Simulation summary

| formula | symmetry | case | theory | remark | result |
|---|---|---|---|---|---|
| Ca2 O6 Sc1 Ta1 | P2₁/c, no. 14 | (10-1) slab | the study of adsorption in HSE06+D4 (starting from r2SCAN's structures) | - | adsorption energy of hydrogen from HSE06 with the D4 dispersion correction 0.77 eV |
| Ni2 Si2 Tm1 | I4/mmm, no. 139 | (103) slab | the study of adsorption in HSE06+D4 (starting from r2SCAN's structures) | - | adsorption energy of hydrogen from HSE06 with the D4 dispersion correction -0.58 eV; HSE06-D4 adsorption energy of CO -1.46 eV; E_ads(H) − E_ads(CO) (HSE06+D4) 0.88 eV |
| hexagonal niobium diboride | - | (10-11) slab | the study of adsorption in HSE06+D4 (starting from r2SCAN's structures) | - | adsorption energy of hydrogen from HSE06 with the D4 dispersion correction -0.36 eV |
| B4 Nb3 | Immm, no. 71 | (001) slab | the study of adsorption in HSE06+D4 (starting from r2SCAN's structures) | - | adsorption energy of hydrogen from HSE06 with the D4 dispersion correction -1.12 eV |
| As1 Rh1 Ti1 | Pnma, no. 62 | (210) slab | the study of adsorption in HSE06+D4 (starting from r2SCAN's structures) | - | adsorption energy of hydrogen from HSE06 with the D4 dispersion correction -0.83 eV; HSE06-D4 adsorption energy of CO -2.11 eV; E_ads(H) − E_ads(CO) (HSE06+D4) 1.28 eV |
| pyrophanite (manganese titanate) | R-3, no. 148 | (0001) slab | the study of adsorption in HSE06+D4 (starting from r2SCAN's structures) | - | adsorption energy of hydrogen from HSE06 with the D4 dispersion correction 0.84 eV |
| As1 Os1 Zr1 | Pnma, no. 62 | (101) slab | the study of adsorption in HSE06+D4 (starting from r2SCAN's structures) | - | adsorption energy of hydrogen from HSE06 with the D4 dispersion correction -1.197 eV |
| Sb1 Zr1 | Cmcm, no. 63 | (010) slab | the study of adsorption in HSE06+D4 (starting from r2SCAN's structures) | - | adsorption energy of hydrogen from HSE06 with the D4 dispersion correction -1.09 eV |
| Ba2 O3 Zn1 | C2/c, no. 15 | (10-1) slab | the study of adsorption in HSE06+D4 (starting from r2SCAN's structures) | at this coverage | adsorption energy of hydrogen from HSE06 with the D4 dispersion correction 0.334 eV |
| B1 Ir6 Zr2 | Fm-3m, no. 225 | (111) slab | the study of adsorption in HSE06+D4 (starting from r2SCAN's structures) | - | adsorption energy of hydrogen from HSE06 with the D4 dispersion correction -1.02 eV |
| Mn1 Na4 O4 | P-1, no. 2 | (011) slab | the study of adsorption in HSE06+D4 (starting from r2SCAN's structures) | - | adsorption energy of hydrogen from HSE06 with the D4 dispersion correction -0.99 eV |
| Au1 K1 Te1 | P6₃/mmc, no. 194 | (11-24) slab | the study of adsorption in HSE06+D4 (starting from r2SCAN's structures) | at this coverage | adsorption energy of hydrogen from HSE06 with the D4 dispersion correction 0.65 eV |
| Hf2 Ni3 Si4 | Cmce, no. 64 | (101) slab | the study of adsorption in HSE06+D4 (starting from r2SCAN's structures) | - | adsorption energy of hydrogen from HSE06 with the D4 dispersion correction -0.94 eV; HSE06-D4 adsorption energy of CO -1.85 eV; E_ads(H) − E_ads(CO) (HSE06+D4) 0.91 eV |
| Al5 Ir1 Zr1 | P4/mmm, no. 123 | (112) slab | the study of adsorption in HSE06+D4 (starting from r2SCAN's structures) | - | adsorption energy of hydrogen from HSE06 with the D4 dispersion correction -1.00 eV; adsorption energy of sulfur from HSE06 with the D4 dispersion correction -2.57 eV; hydrogen adsorption energy minus sulfur adsorption energy using HSE06 with the D4 dispersion correction 1.56 eV |
| B1 Hf4 N2 | C2/m, no. 12 | (31-1) slab | the study of adsorption in HSE06+D4 (starting from r2SCAN's structures) | - | adsorption energy of hydrogen from HSE06 with the D4 dispersion correction -0.986 eV |
| ordered Zr₀.₅Ti₀.₅N | R-3m, no. 166 | (10-14) slab | the study of adsorption in HSE06+D4 (starting from r2SCAN's structures) | - | adsorption energy of hydrogen from HSE06 with the D4 dispersion correction -0.22 eV; adsorption energy of sulfur from HSE06 with the D4 dispersion correction -1.71 eV; hydrogen adsorption energy minus sulfur adsorption energy using HSE06 with the D4 dispersion correction 1.49 eV |